{"formula": "orthorhombic Pd2Ta", "sg": "#71", "xc": "DFT-r2SCAN", "lowest optical phonon at the zone centre (negative if imaginary) [cm⁻¹]": 119.6, "electron-phonon coupling constant λ": 0.528, "electrons' mean free path at 300 K [nm]": 8.017}
{"formula": "rhombohedral Zn3Cd2S3Te2", "sg": "#160", "xc": "DFT-r2SCAN", "lowest optical phonon at the zone centre (negative if imaginary) [cm⁻¹]": 25.75, "mean lattice thermal conductivity at 300 K [W/(m K)]": 3.319, "lattice thermal conductivity across the c axis at 300 K [W/(m K)]": 3.889, "mean lattice thermal conductivity at 300 K with a single isotope of each element [W/(m K)]": 3.377}
{"formula": "Ba2MgS2Cl2", "sg": "I4/mmm", "xc": "BLYP", "lowest optical phonon at the zone centre (negative if imaginary) [cm⁻¹]": 25.65, "mean electronic relative permittivity": 3.819, "long-wavelength refractive index (mean over directions)": 1.954, "birefringence (extraordinary less ordinary index)": -0.069}
{"formula": "orthorhombic WGe5C6", "sg": "#21", "case": "on the lattice of WSi5C6", "xc": "DFT-r2SCAN", "lowest optical phonon at the zone centre (negative if imaginary) [cm⁻¹]": 131.2}
{"formula": "Mo2TiTe6", "sg": "R-3", "case": "on the lattice of Hf2TiTe6", "xc": "rVV10", "lowest optical phonon at the zone centre (negative if imaginary) [cm⁻¹]": -78.92}
{"formula": "monoclinic PtTaGe", "sg": "#11", "case": "on the lattice of VPtGe", "xc": "PET-OMat-S (machine-learned potential)", "lowest optical phonon at the zone centre (negative if imaginary) [cm⁻¹]": 94.19}
{"formula": "SrScSb", "sg": "I4/mmm", "xc": "DFT-r2SCAN", "lowest optical phonon at the zone centre (negative if imaginary) [cm⁻¹]": 73.27}
{"formula": "monoclinic SnSH2", "sg": "#8", "case": "on the lattice of GeSH2", "xc": "rVV10", "remark": "doubtful", "lowest optical phonon at the zone centre (negative if imaginary) [cm⁻¹]": 62.57}